According to r2SCAN, Al3CoPt2 (P4/mmm) (under uniaxial strain of -0.75% in the [110] direction) (remark: without LO-TO splitting) has a highest Γ-point phonon frequency of 360 cm-1.

According to PET-MAD-S 1.6 (machine-learned potential), GaPt2TiCa (I-4m2) (remark: without LO-TO splitting) has a highest Γ-point phonon frequency of 267 cm-1.

According to PBEsol, Al2GaN3 (I-4m2) (under uniaxial strain of -4.5% in the [001] direction) (remark: without LO-TO splitting) has a highest Γ-point phonon frequency of 754 cm-1.

At the N12 level, BaCaSe2 (P63/mmc) (on the lattice of BaCaS2) (remark: without LO-TO splitting) shows a highest Γ-point phonon frequency of 267 cm-1.

According to PET-MAD-S 1.6 (machine-learned potential), PbZn4Te2Se3 (Cm) (remark: without LO-TO splitting) has a highest Γ-point phonon frequency of 219 cm-1.

At the PBEsol level, Al2In2N3P (Cm) (under uniaxial strain of +1% in the [001] direction) (remark: without LO-TO splitting) shows a highest Γ-point phonon frequency of 668 cm-1.

At the PBEsol level, LiF2H (P63/mmc) (remark: without LO-TO splitting) shows a highest Γ-point phonon frequency of 2427 cm-1.

At the r2SCAN level, GaCuMg2S4 (I-42m) (remark: without LO-TO splitting) shows a highest Γ-point phonon frequency of 377 cm-1.

At the PBEsol level, NiCu4 (I4/m) (+2.4% biaxial strain in the (001) plane) (remark: without LO-TO splitting) shows a highest Γ-point phonon frequency of 241 cm-1.

At the r2SCAN level, AuAg2MnS4 (I-42m) ((001) biaxial strain, ε = -0.5%) (remark: without LO-TO splitting) shows a highest Γ-point phonon frequency of 358 cm-1.

According to HSE06, ordered Ta0.6Nb0.4 (R-3m) (in the unit cell of Ta3Mo2) (remark: without LO-TO splitting) has a highest Γ-point phonon frequency of 204 cm-1.

According to PBEsol, Al2PdF6 (Fm-3m) (remark: doubtful: two programs disagree under PBEsol; without LO-TO splitting) has a highest Γ-point phonon frequency of 582 cm-1.